Calculations on a 2D sheet of WReMoS₆ with PET-OMat-S (machine-learned potential) (remark: doubtful: the cell and its end members may not have kept one structure) yield an alloy formation energy referenced to the corresponding WMo₂S₆ and WRe₂S₆ sheets of -32.12 meV atom⁻¹.